Calculated properties

formula & symmetry & method & CaPo–CaTe mixing energy (Fm-3m endmembers as reference) [meV atom⁻¹] \\
\hline
Ca2PoTe & P4/mmm & revTPSS & 5.244 \\